First-principles data

| Formula | Space group | Method | Bulk elastic modulus [GPa] |
|---|---|---|---|
| Nb12TaMo3 | Amm2 | PET-OMAD-S (machine-learned potential) | 167 |
| rhombohedral Ca2LaN2 | R-3m | DFT-PBEsol | 49 |
| monoclinic Cs4PdPtTe4 | C2/m | PET-OMAD-S (machine-learned potential) | 22 |
| orthorhombic GaInSe3 | Cmc21 | SevenNet-0+D3(BJ) (machine-learned potential) | 32 |
| monoclinic La3Au3Al4Ga2 | Cm | PET-OMat-S (machine-learned potential) | 69 |
| orthorhombic Hf3Zr5In2Bi2 | Imm2 | SevenNet-0 (machine-learned potential) | 103 |
| hexagonal Mg3La3Pd2In | P-62m | SevenNet-l3i5 (machine-learned potential) | 54 |
| orthorhombic Ba3CaTe2Se2 | Cmmm | PET-MAD-S 1.6 (machine-learned potential) | 36 |
| CaGaBSnO6 | R3 | HISS | 114 |
| tetragonal YRhAu2 | I-4m2 | DFT-PBEsol | 148 |
| tetragonal Ti3GaN | P4/mbm | PET-OMat-S (machine-learned potential) | 157 |
| tetragonal Pd2Ag2Zn | I4/mmm | DFT (r2SCAN) | 133 |